K3Zn6Sb4As2 [I4/mmm] / r²SCAN+rVV10 / volume per atom: 25 Å³/atom